compound & space group & functional & remark & result \\
\hline
Sc$_2$Se$_3$ (scandium sesquiselenide) & R-3, rhombohedral & HSE & doubtful: it includes the strain energy of another functional's geometry & E$_f$ -2.0 eV atom⁻¹ \\
C$_2$H$_6$O$_6$ & P2$_1$/c, monoclinic & r2SCAN+D3(BJ)-ATM & - & CBM effective mass 3.67 mₑ \\